When InSbTe3 (#160) is calculated with r²SCAN+rVV10, the rigidity modulus is 6 GPa and the E-modulus is 16 GPa.